Crystal, Symmetry, Case, Method, Remark, Result
cubic perovskite SnTiO3, -, -, PBE, doubtful, CBM effective mass 0.68 m_e
HfTiSi2, P21/m, +2% biaxial strain in the (100) plane, PBE, -, distance from Si to its farthest first-shell neighbor 2.862 Å; perpendicular strain ε_⊥ along the (100) normal -1.043 %